{"compound": "atomic H adsorbed on Si-terminated CoSi2(111) precovered with 5.4 N per nm²", "system": "1.12 nm² cell", "method": "rev-vdW-DF2", "remark": "the surface itself rearranges; the layer rearranges into a lower form than its reference; may include a further rebuilding of the surface; the layer is metastable", "minimum adsorbate–surface H–Co distance [angstrom]": 1.60, "minimum adsorbate–surface H–Si distance [angstrom]": 1.74}